Crystal, Symmetry, System, Functional, Remark, Result
relaxed Si0.25Ge0.75(001) capped with SiO2, -, mean line of the regular Si atoms inside the amorphous SiO2 in a stack, r2SCAN ΔSCF on HSE06 geometries, one small model of the interface; the alloy is an ordered stand-in; includes this model's interface dipole, "energy separation between the Si 2p core level and the Si0.25Ge0.75 VBM, after calibration to one experimental XPS peak 104.09 eV"
gaseous tris(dimethylamido)antimony (Sb(NMe2)3), -, "N atom (bonded to 2 C and Sb; one of 3 alike), molecule in isolation", HSE06 ΔSCF on r2SCAN+rVV10 geometries, "its lab check passed, but lacked some of these elements", "N 1s BE (vs. E_vac, one-point calibration to experiment) 403.35 eV; N 1s binding energy shift relative to N bonded to 3 H in gas-phase NH3 -2.17 eV"
amorphous SiO2, -, one triplet O2 molecule, r2SCAN on r2SCAN+rVV10 geometries, not checked against measurements; a learned potential made the glass; the search can miss sites where the gas takes an electron or reacts, "dissolution energy at the most favourable site (referenced to the free gas, negative for binding, 5-cell median) -0.10 eV"
free-standing (010) slab of polar orthorhombic (Pca21) Hf0.5Zr0.5O2 with 6 cation layers, -, "polarization along c, alternating Hf and Zr planes, 1 O per 27 Å² cell on each surface replaced by 2 Cl each", HSE06 on r2SCAN+rVV10 geometries, not checked against measurements; the k-mesh can miss a band edge, "electron affinity (EA) based on the bulk conduction band edge, averaged over the top and bottom surfaces 3.95 eV"
gas-phase dissociation AlCl(SMe)⁺ → Al(SMe) + Cl⁺, -, -, ωB97M-V//ωB97X-D3(BJ), not checked against measurements, energy change on dissociation at 0 K 9.05 eV
a-InGaZnO4 obtained at a quenching rate of 3 K ps⁻¹, -, "In atom (bonded to 6 O at 2.09 to 2.25 Å), non-defective cell, melt-quench realization 1", r2SCAN, "such values missed their lab check, which had only other elements; a learned potential made the glass", ¹¹⁵In NQCC (C_Q) 191 MHz; electric field gradient asymmetry parameter 0.36
TiO2 in the rutile structure with Zr occupying 1 of the Ti sites in 8 formula units, -, "(110) film clamped to the lattice of IrO2, space group P1, the ideal rutile cell's axes a ≤ b, single domain at 0 K and fixed strain", LDA, "the same calculation in r2SCAN+rVV10 missed its lab check; for one orientation of the dopants; the cell is polar, so this may be a frozen ferroelectric's response; r2SCAN+rVV10 missed a lab check of how strain shifts anatase's soft mode; undoped rutile TiO2 comes out much too soft", "polarisation response to a 1 MV/cm field normal to the film, in the more polarisable sense 16.81 μC/cm²; out-of-plane Wst at 1 MV/cm (softer field polarity) 8.52 J/cm³"
cleavage of the Ga–O bond by H2O2 (O–O bond retained) in water for the GaF2(H2O)-OGa(OH)2(H2O) cluster model of Ga2O3, -, "extra explicit H2O: 3, etchant: 1 mol/L, path: alternative to lowest found, mechanism: metal binds incoming group first", ωB97M-V/SMD//B3LYP-D4, "this method missed its lab check; the metal has fewer neighbors than in many solids, so may react far more easily than its film; the metal may hold too few waters; ωB97M-V's barriers on metals are below measured ones; forms with a further bridge, which can be much lower, were left out", "overall free-energy barrier ΔG‡ (25 °C, largest climb from the reactants or any earlier minimum) 49.6 kJ mol⁻¹"
"layered hexagonal Al0.83Sc0.17N alloyed with Ga (8.33% of the cation sublattice), flat layers imposed", -, "stress-free, Al36Sc8Ga4N48 SQS supercell, one configuration", PBEsol, not checked against measurements, energy relative to the wurtzite-type (B4) structure 135.2 meV per formula unit
CH3C(CH2)N adspecies on the Si termination of TaSi2(10-12), -, -, rev-vdW-DF2, the surface itself rearranges, C–N bond length in the adsorbate 1.39 Å
Ag, Fm-3m, "O migration by the interstitial mechanism, at the highest saddle for diffusion in three dimensions, O next to 4 Ag", r2SCAN, "rough, from a coarse k-mesh", relaxation volume ΔV_rel 12.7 Å3
hydroxylated α-Al2O3(0001) surface with 15.3 bridging OH groups per nm², -, "Cl atom (in Cl3MoO; bonded to Mo; accepting an H bond from O; one of 3 alike) of the adsorbed product of the step O-H* + MoOCl4 → O-MoOCl3* + HCl, at a coverage of 0.73/nm²", PBEsol ΔSCF on r2SCAN+rVV10 geometries, "its lab check passed, but had no case like this; the product may have lower forms", chlorine 2p3/2 ionisation energy referred to the adsorbate-free surface's vacuum level after calibration against a single measured line 202.13 eV
the reaction HCOO* → CO2* + H* on Rh(111) precovered with 6.0 CO per nm², -, 1.01 nm² cell, harmonic transition-state theory on r2SCAN+rVV10//rev-vdW-DF2, "the same calculation in rev-vdW-DF2 missed its lab check on clean surfaces' barriers; the barrier may be too high, as the path starts above the reactants' lowest state; the slab's lower magnetic state isn't used", "log10 of the forward rate coefficient in s⁻¹ at 200 °C 1.8; log10 of the forward rate coefficient in s⁻¹ at 300 °C 4.0; log10 of the forward rate coefficient in s⁻¹ at 400 °C 5.5; log10 kb (s⁻¹ per site, unit coverages) at 300 °C 2.0"
"native oxide of molybdenum, modeled as amorphous MoO3 with 4.1 OH per nm²", -, "reaction O-[C6H11]* + HfCl4 → O-HfCl3* + [C6H11]Cl at a full inhibitor layer of 3-hexyne (bound by hexyne + H* → C6H11*; 2.7 per nm²), less one molecule per cell,, supercell area 1.46 nm², p_gas = 10 Pa", transition-state theory on optB88-vdW//r2SCAN+rVV10, "not checked against measurements; a structure isn't fully relaxed; from a constrained structure, not a true saddle; one patch of a glass that a learned potential made; with estimated vibrations", log10 of the forward rate constant from the adsorbed state (s⁻¹) at 250 °C -5.4
pristine NiAl (110) facet, -, "O atom (bonded to C, and to Al of the surface) of intact adsorbed EtCOOH, at a coverage of 1.08/nm²", r2SCAN ΔSCF on r2SCAN+rVV10 geometries, not checked against measurements, "core-level O 1s binding-energy shift (relative to O bonded to C in gaseous EtCOOH, after adding the adsorbate-free surface's work function) -0.45 eV; initial-state part of the O 1s shift (relative to O bonded to C in gaseous EtCOOH, after adding the adsorbate-free surface's work function) 2.42 eV; final-state (screening) part of the O 1s shift (relative to O bonded to C in gaseous EtCOOH, after adding the adsorbate-free surface's work function) -2.87 eV"
bare monoclinic HfO2(001), -, "ordered monolayer of the phosphonic acid C11H25O3P (R-PO(OH)2 → RPO3H* + H*, R = undecyl, H* on a surface anion), 3.79 molecules per nm², 1 per cell", rev-vdW-DF2, includes a rearrangement of the surface, number of gauche defects in the tails 0 per cell; average number of bonds to the surface 3 per molecule; mean d(O_mol–Hf_surf) 2.28 Å
gas-phase reaction HfCpCl3 + Si(OH)2(OSiH3)2 → Hf(OSi(OH)(OSiH3)2)CpCl2 + HCl, -, second reactant: a molecular model of a geminal silanol; surface modeled: silica, ωB97X-D3(BJ), -, "Δ‡S at 298 K and 1 bar (singlet PES, referenced to separated reactants) -227.6 J/(mol K); ΔZPVE from the separated reactants to the singlet TS -5.6 kJ mol⁻¹"
gaseous SiH2Cl, -, -, ωB97X-D3(BJ), -, dipole moment μ 1.19 D
gaseous InH(OH2), -, name: aquahydridoindium, ωB97M-V//ωB97X-D3(BJ), -, ground-state spin multiplicity (2S + 1) 1
amorphous In-Zn-O with In:Zn = 1:3, -, "Zn atom (bonded to 4 O; 3.35 Å from the defect) (the lower in shift of 2 such) at an O vacancy holding one H (charge +1; as H on metal; the missing O was bonded to 4 Zn; nearest metals Zn at 1.7 Å, Zn at 2.0 Å, Zn at 2.4 Å, Zn at 2.6 Å and Zn at 3.4 Å)", r2SCAN, "not checked against measurements; a learned potential made the glass; includes a lasting rearrangement of the glass; without the cell's charged background, about 0.2 eV higher per unit of positive charge; with the core hole its sign may differ", initial-state Zn 1s core-level binding energy shift relative to the Zn average in the defect-free film -0.37 eV; initial-state Zn 1s core-level binding energy shift relative to the same atom in the defect-free structure -0.06 eV
wurtzite GaN, P63mc, "Ga on N's site, charge +3, spin 1/2, about Cs symmetry, nucleus: Ga with 2 N at 2.13 Å and 3 Ga at 2.38 to 2.39 Å, part of the defect and with the most spin", r2SCAN on HSE06 geometries, this charge is never the stable one; the isotropic part lacks core polarization; in a test radical the isotropic part was over 25% off the all-electron value, isotropic hf interaction constant a of ⁶⁹Ga 469 MHz; dipolar hyperfine coupling T(⁶⁹Ga) (A∥ = A_iso + 2T) 125 MHz
gaseous SnMe3(nPr), -, -, PBE0-D3(BJ), -, shortest centre–ligand Sn–C bond length 2.151 Å; max. Sn-C bond length (central atom to ligand) 2.164 Å; intrinsic atomic orbital partial charge on the central tin 1.16 e; net Bader charge on the Sn center 1.59 e
"a-SiOCN (11 at.% H, Si40O40N18C10H14 supercell)", -, "reaction Si-N + H2O → Si-OH + H-N of one molecule with one Si-N bond, one scissile bond (1.73 Å, chosen for a low TS), attacked Si center bonded to 2 O, 1 N and 1 C, leaving-group N to 3 Si at 107° and 135° to the scissile bond", rev-vdW-DF2 on r2SCAN+rVV10 geometries, not checked against measurements; the glass is a bond-switching model, E(pre-reaction complex) − E(empty glass) − E(free molecule) -0.44 eV
gaseous HNO, -, name: nitroxyl, ωB97M-V//ωB97X-D3(BJ), -, energy change on structural relaxation of the cation after vertical ionization -0.38 eV